Computed values

When a surface W atom (bonded to 10 W, and to C and O of the adsorbate; 0.1 Å above the adsorbate-free surface's top heavy atom; one of 2 alike) beside the adsorbed product of the step CoCp(CO)2 → Co(C5H5)(CO)* + CO* on bare W(110) (coverage 0.88 per nm²) is calculated with r2SCAN ΔSCF on r2SCAN+rVV10 geometries (remark: its lab check passed, but had no case like this; the product may have lower forms), the Fermi-referenced W 4f7/2 XPS binding energy calibrated to a single measured peak is 31.38 eV, the ΔEB(W 4f7/2) relative to the substrate line is -0.01 eV, the W 4f7/2 initial-state shift vs. the substrate line is 0.14 eV and the core-hole screening contribution to the W 4f7/2 BE shift relative to the substrate signal is -0.15 eV.